Calculated properties

[SCAN] MoWO6 in Cmcm, No. 63, Cmcm order with 100% unlike pairs (remark: doubtful: it includes the strain energy of another functional's geometry): energy relative to the ordered Pmm2 structure = 1.644 meV/atom
[r²SCAN+rVV10] Mo2S3Se in P2/m, No. 10 (remark: doubtful: it includes the strain energy of another functional's geometry): energy relative to the ordered Pmm2 structure = -1.570 meV/atom
[PBE] TaBa2ScO6 in P4/mmm, No. 123, P4/mmm order with 67% unlike pairs: energy relative to the ordered Pmm2 structure = -33.87 meV/atom
[r2SCAN] TiHfBa2O6 in P4/mmm, No. 123 (remark: doubtful: the cells may differ in a second way, such as a distortion that only some of them made, so their differences needn't come from the stated change): energy relative to the ordered Pmm2 structure = 5.136 meV/atom
[LDA] BST50 in I4mm, No. 107 (remark: doubtful: it includes the strain energy of another functional's geometry): energy relative to the ordered Pmm2 structure = 6.878 meV/atom
[r2SCAN] Ga4AsSb3 in Fmm2, Amm2 order with 50% unlike pairs: energy relative to the ordered Pmm2 structure = -3.339 meV/atom
[LDA] GaInSc2N4 in Pmmm, No. 47: energy relative to the ordered Pmm2 structure = 13.25 meV/atom
[PBE] GaInAsSb in P222_1, No. 17: energy relative to the ordered Pmm2 structure = 0.615 meV/atom